First-principles data

Crystal & Case & Method & Remark & Result \\
\hline
Si2Cl6 + clean bixbyite Y2O3(111) system & non-dissociative adsorption, θ = 0.52 nm⁻² & ωB97M-V//r2SCAN+rVV10 & not checked against measurements; at best metastable, as a reacted form is lower in r2SCAN+rVV10 & electronic adsorption energy ΔE_ads, exothermic negative -2.56 eV \\
AlEt3 adsorbed on bare C54-TiSi2(001) & non-dissociative adsorption, θ = 0.64 nm⁻² & r2SCAN+rVV10 & not checked against measurements; the thin slab distorts; counts from the monomer, though the vapour can be largely dimers; the surface is metastable, as it has a lower form & electronic adsorption energy ΔE_ads, exothermic negative -2.25 eV \\
AlH3(N(CH3)3) adsorbed on Al/Ni-terminated NiAl(110) precovered with 4.3 CO per nm² & periodic surface cell of 0.94 square nanometres & rev-vdW-DF2 & this method missed its lab check on clean surfaces & adsorbate binding energy (negative = attractive) -2.07 eV; coverage-induced change in adsorption energy from the clean surface (positive if weaker) -0.13 eV \\
acetylacetone (enol) adsorbed on Si(111), with one H on each top Si atom & non-dissociative adsorption, θ = 0.87 nm⁻² & RPBE-D3//r2SCAN+rVV10 & not checked against measurements; at best metastable, as a reacted form is lower in r2SCAN+rVV10 & electronic adsorption energy ΔE_ads, exothermic negative -0.34 eV \\
HF on hydroxyl-covered wurtzite ZnO (10-10) with μ1-OH, bridging OH and H2O densities of 3.0, 3.0 and 3.0 nm⁻², respectively & non-dissociative adsorption, θ = 0.75 nm⁻² & RPA+rSE@PBEsol//r2SCAN+rVV10 & not checked against measurements; at best metastable, as a reacted form is lower in r2SCAN+rVV10 & electronic adsorption energy ΔE_ads, exothermic negative -0.75 eV \\
HCl on Ge(100)(2×1) with a single SH and a single H on each dimer, the SH groups aligned on one side of the row & non-dissociative adsorption, θ = 0.78 nm⁻² & rev-vdW-DF2//r2SCAN+rVV10 & not checked against measurements & electronic adsorption energy ΔE_ads, exothermic negative -0.33 eV \\
BuOH adsorbed on Si0.5Ge0.5(100)-(2×1), with one H on each dimer atom & non-dissociative adsorption, θ = 0.82 nm⁻² & ωB97M-V//r2SCAN+rVV10 & not checked against measurements; one random arrangement of the alloy & electronic adsorption energy ΔE_ads, exothermic negative -0.51 eV \\
F adsorbed on the clean a-InGaZnO4 surface & θ = 0.86 nm⁻² & ωB97M-V//r2SCAN+rVV10 & not checked against measurements; one small patch, and a learned potential made the glass & electronic adsorption energy ΔE_ads, exothermic negative -2.38 eV; adsorption energy using one-half the total energy of free F2 as the zero -1.56 eV \\
CH3NHCH2CH2N(CH3)CH3 adspecies on the Si termination of CoSi2(111) & - & RPBE//rev-vdW-DF2 & the same calculation in rev-vdW-DF2 missed its lab check & adsorbate binding energy (negative = attractive) -0.15 eV; ΔE_f (vs. CH4(g), NH3(g), H2(g)) 5.93 eV \\
MoCl5 adsorbate on NH2/NH-terminated β-Si3N4(0001) (6.0 NH2 nm⁻², 6.0 NH nm⁻²) & non-dissociative adsorption, θ = 0.67 nm⁻² & HSE06-D3//r2SCAN+rVV10 & not checked against measurements; the program warned about an electronic state; the gap nearly closes, so it's sensitive to the cell and method & electronic adsorption energy ΔE_ads, exothermic negative -1.54 eV \\
atomic Br coadsorbed with 14.3 preadsorbed Si atoms per nm² on Mo(110) & periodic surface cell of 1.12 square nanometres & rev-vdW-DF2 & this method missed its lab check on clean surfaces & adsorbate binding energy (negative = attractive) -2.82 eV; coverage-induced change in adsorption energy from the clean surface (positive if weaker) 1.24 eV \\
CoCp2 adsorbed on bare rutile SnO2(110) & non-dissociative adsorption, θ = 0.78 nm⁻² & rev-vdW-DF2//r2SCAN+rVV10 & not checked against measurements; a self-trapped state could be lower; the gap nearly closes, so it's sensitive to the cell and method; depends on the slab's thickness & electronic adsorption energy ΔE_ads, exothermic negative -2.59 eV \\
aniline adsorbed on hydroxylated monoclinic ZrO2(-111), with 4.5 bridging OH per nm² & non-dissociative adsorption, θ = 0.75 nm⁻² & RPA+rSE@PBEsol//r2SCAN+rVV10 & not checked against measurements; a bond of the surface opens & electronic adsorption energy ΔE_ads, exothermic negative -1.39 eV \\
surface-bound SiCl3CH3 on silicon-terminated tetragonal MoSi2(112) & - & optB88-vdW//rev-vdW-DF2 & the same calculation in rev-vdW-DF2 missed its lab check & adsorbate binding energy (negative = attractive) -0.55 eV; formation energy relative to CH4(g), SiH4(g), HCl(g) and H2(g) -3.00 eV \\
Ru(0001) with adsorbed AsH3 and no other surface species or termination layer & non-dissociative adsorption, θ = 0.99 nm⁻² & rev-vdW-DF2 & the same calculation in r2SCAN+rVV10 missed its lab check; at best metastable, as a reacted form is lower in r2SCAN+rVV10 & electronic adsorption energy ΔE_ads, exothermic negative -1.26 eV \\
MgCp2 adsorbed on fluorinated monoclinic HfO2(001), with 7.6 bridging F per nm² & non-dissociative adsorption, θ = 0.95 nm⁻² & HSE06-D3//r2SCAN+rVV10 & not checked against measurements; partly dissociated, with a bond stretched by over 18%; one of several forms of this termination; the surface is metastable, as it has a lower form & electronic adsorption energy ΔE_ads, exothermic negative -1.72 eV \\